Simulation summary

[RPBE] Ta diffusion in fcc Ir (bulk) (remark: the same calculation in r2SCAN missed its lab check): E(substitutional Ta) − E(most stable Ta state there) = 0.00 eV, excess energy of the Ta_Ir–V_Ir defect complex over the most favorable Ta state there = 1.46 eV
[PBEsol] clean Ru(0001) surface, band of the W-F stretch of F bonded to Ru and W (mixed with the skeletal bend at W bonded to five F and three Ru; the lower in wavenumber of 2 such; one mode per cell) at the reacting site after the step WF6 → WF5* + F*, in-plane cell area of 1.0 nm² (remark: such values missed their lab check in r2SCAN+rVV10; the product may have lower forms): harmonic wavenumber = 359 cm-1
[r2SCAN+rVV10//rev-vdW-DF2] reaction Co(iPr-amd)2* → Co(iPr-amd)* + iPr-amd* on Co/Si-terminated CoSi(100) precovered with 20.5 Co per nm², 1.56 nm² cell, iPr-amd: N,N'-diisopropylacetamidinate (remark: the same calculation in rev-vdW-DF2 missed its lab check on clean surfaces' barriers; the energy of spin polarization is rev-vdW-DF2's; only an estimate, as no saddle converged; the slab's lower magnetic state isn't used; may be off by tenths of an eV, from the treatment of spin; may be bound too weakly, as this method favours another spin): forward activation barrier from the adsorbed reactant = 0.86 eV
[rev-vdW-DF2] Al(CH3CH(CH2)CH3)2(dmap) adsorbed on Al/Cu-terminated θ-CuAl2(101), dmap: 1-dimethylamino-2-propoxide: max. C-N bond length (adsorbate) = 1.49 Å
[ωB97M-V//r2SCAN+rVV10] a-SiO2 surface, F surface density 4.1 nm⁻², etch step (*O)SiF3 + Cl(g) → *O• + SiClF3(g) (Cl• breaking the last Si-O back bond, from the Si side; once the site has reacted with 1 HF), initial Si site coordination: 3 F at 1.56/1.56/1.57 Å + 1 O at 1.60 Å, A_cell = 1.45 nm² (remark: r2SCAN+rVV10 missed its lab check on barriers; one patch of a glass that a learned potential made; one site of one small amorphous model; semilocal DFT tends to lower or remove radicals' barriers; the surface is metastable, as it has a lower form; without the halogen atom's spin-orbit coupling): energy of the transition state relative to the isolated reactants = 1.14 eV
[r2SCAN with a full core hole] amorphous oxide of Ga and Zn in the atomic ratio 2:1, O atom (neighbours Ga at 1.83 Å (which has 4 O), Ga at 1.89 Å (4 O), Zn at 2.02 Å (4 O)), defect-free, melt-quenched sample 1, broadened by 1 eV, energy scale aligned to the experimental peak of ZnO (remark: such values missed their lab check; a learned potential made the glass): photon energy at which the O K-edge absorption cross section first reaches 0.25 Mb = 532.47 eV, O K-edge XAS centroid (528–548 eV) = 538.74 eV, X-ray absorption peak energy Ep (O K edge, 1st of 3 peaks) = 534.0 eV, hν at the 2nd of 3 O K-edge absorption maxima = 542.6 eV, O K-edge photoabsorption peak location (no. 3 of 3) = 546.8 eV
[PBEsol] nickel, Ta–vacancy pair (VNi–TaNi), in the lowest-energy configuration along its migration path (remark: the same calculation in RPBE missed its lab check): lowest principal elastic dipole moment (positive sign: defect expands the lattice) = 0.1 eV, middle principal value of the elastic dipole tensor Pij (positive = expands the crystal) = 3.7 eV, largest principal value of the elastic dipole tensor (positive for lattice expansion) = 4.7 eV
[r2SCAN] GaSb in F-43m, Ga vacancy at the Sb core of the 30° Shockley partial, Burgers vector 1/6⟨112⟩, line along ⟨110⟩, glide plane (111), core structure: glide set, with its core atoms paired along the line, one defect per 17.3 Å of line (remark: not checked against measurements; includes the potential of a charged line, which depends on the cell): ε(-1/-2) − E_VBM,bulk at the core = 0.21 eV
[r2SCAN on HSE06 geometries] argutite (germania), Co incorporated on the Ge sublattice (CoGe), charge 0, spin 1/2, about D2h symmetry, nucleus: O with 3 Ge at 1.87 to 1.94 Å, 4.3 Å from the atom with the most spin, mean of 2 alike (remark: in a test radical the isotropic part was over 25% off the all-electron value): isotropic part of the ¹⁷O hyperfine tensor = 0.77 MHz, A_dip(¹⁷O) (A∥ = A_iso + 2A_dip) = 0.45 MHz
[LC-ωPBE-D3(BJ)/SMD//B3LYP-D4] the aqueous cleavage of the Si-As bond of SiH2(OH)-AsH2 (a cluster model of arsenic-doped silicon) by acid hydrolysis with H3O⁺, 3 further explicit waters, etchant at 1 mol/L, associative path (remark: this method missed its lab check; probably too high, as the hydronium must stay beside the bond): ΔG‡ at 25 °C (maximum rise in G from the reactants or any prior minimum) = 76.9 kJ mol⁻¹, log10 of the pseudo-first-order Eyring rate constant per bond in s⁻¹ at 25 °C and 1 mol/L etchant = -0.7
[G0W0@ωB97X-D3(BJ)//ωB97X-D3(BJ)] gaseous Ti(NMe2), name: (dimethylamido)titanium (remark: not checked against measurements; a ground state's spin is unsure): BE of occupied level 1 (levels counted from the highest, degeneracies grouped) = 6.3 eV, BE of occupied level 2 (levels counted from the highest, degeneracies grouped) = 6.7 eV, BE of occupied level 3 (levels counted from the highest, degeneracies grouped) = 7.1 eV, BE of occupied level 4 (levels counted from the highest, degeneracies grouped) = 8.0 eV, BE of occupied level 5 (levels counted from the highest, degeneracies grouped) = 10.8 eV, BE of occupied level 6 (levels counted from the highest, degeneracies grouped) = 12.7 eV
[r2SCAN with HSE06 band edges] trigonal lithium niobate, Ni incorporated on the Nb sublattice (NiNb), μi = μi(pure element) for every species (remark: not checked against measurements): formation energy with the Fermi level at midgap = 8.59 eV, ground-state defect charge for EF − EV = Eg/2 = -3 e
[r2SCAN with half a core hole] amorphous-phase Ga2O3, O atom (of a hydroxyl; neighbours Ga at 1.87 Å (which has 4 O), Ga at 1.98 Å (5 O); H at 0.983 Å; 0.98 Å from the defect) at interstitial H (charge +1; as a hydroxyl; nearest metals Ga at 2.4 Å, Ga at 2.5 Å, Ga at 2.8 Å, Ga at 3.0 Å and Ga at 3.1 Å) (remark: such values missed their lab check; a learned potential made the glass; includes a lasting rearrangement of the glass): O K-edge NEXAFS onset shift referenced to the same atom without the defect = 0.85 eV, O K-edge XANES centroid shift (same atom, with defect minus without) = 1.61 eV
[CCSD(T)//ωB97X-D3(BJ)] gas-phase ion-pair formation e⁻ + Hdmamp → (CH3)2NCH2C(CH3)2⁺ (rearranged) + OH⁻ + e⁻, parent molecule: 1-dimethylamino-2-methyl-2-propanol (remark: not checked against measurements): thermochemical threshold Eth(0 K) = 7.71 eV
[r2SCAN + harmonic transition-state theory] an O vacancy near the interface of Al-doped HfO2/SiO2 on Si(001), 0.2 Å into the amorphous HfO2 from interface 3, the second interface of SiO2 with HfO2, total charge 0, reaction: the O vacancy + H2 → 2 H on its cations (remark: one path at one site in one model; may include a change elsewhere in the stack; only H's modes are counted; no tunnelling; not checked against measurements): forward kinetic isotope effect, kH/kD, at 125 °C = 2.5, forward kinetic isotope effect, kH/kD, at 400 °C = 2.1, kH/kD for the reverse reaction at 125 °C = 2.0, kH/kD for the reverse reaction at 400 °C = 1.7
[r2SCAN+rVV10] NO on P's site in free-standing monolayer phosphorene (remark: the carrier is lower when delocalised; such values missed their lab check): trap level Et − Ev (−1/0) = 1.57 eV, trap depth Ec − Et (−1/0) = -0.54 eV, (0/-1) transition level referenced to vacuum = -3.62 eV